| Compound | System | Method | Remark | Energy of the parent bulk crystal relative to the bulk monoclinic (P21/c) phase [meV per cation] |
|---|---|---|---|---|
| a free-standing (111) film of 5 cation layers cut from polar orthorhombic (Pca21) ZrO2 | polar axis c, with 1 × (O added as a peroxide) on each face per 46 Å² cell | PBEsol on r2SCAN+rVV10 geometries | not checked against measurements | 52.3 |
| freestanding (111)-oriented film of R3-phase HfO$_2$ (4 cation layers thick) | 5.1 × 5.1 × 5.1 Å cell setting, bare surfaces identified by the as-cleaved polarization direction | r2SCAN on r2SCAN+rVV10 geometries | not checked against measurements | 203.7 |
| vacuum-separated Hf$_{0.5}$Zr$_{0.5}$O$_2$ (101) slab containing 8 cation planes and constructed from the non-centrosymmetric orthorhombic structure (space group Pca2_1) | polar axis c, Hf and Zr in alternate planes, with 1 × (O²⁻ added on the positive face and O²⁻ taken off on the negative face) per 37 Å² cell | HSE06 on r2SCAN+rVV10 geometries | not checked against measurements | 66.5 |